crystal; functional; remark; bond strength as the dissociation enthalpy at T = 298 K [kJ/mol]
gas-phase reaction VCl3(NH2) → VCl3 + NH2; ωB97M(2)//PBE0-D3(BJ); not checked against measurements; 305.5